Simulation summary

compound	space group	system	theory	result
tetragonal Pt4Fe2WMo	P4/mmm	2/2 superlattice	LDA+SOC	mean density of states in a window of roughly ±0.4 eV centred on EF 0.828 states/eV per atom; largest local magnetic moment (spin contribution) 2.761 Bohr magnetons; maximum absolute local orbital moment 0.070 Bohr magnetons
tetragonal Cu2NiCoLa2Si4	P4mm	1/1 superlattice	OFR2	mean density of states in a window of roughly ±0.4 eV centred on EF 0.537 states/eV per atom
tetragonal PtPdSi	P4/nmm	1/1 superlattice	AM05	mean density of states in a window of roughly ±0.4 eV centred on EF 0.316 states/eV per atom
rocksalt indium nitride	Fm-3m	-	rev-vdW-DF2	mean density of states in a window of roughly ±0.4 eV centred on EF 0.197 states/eV per atom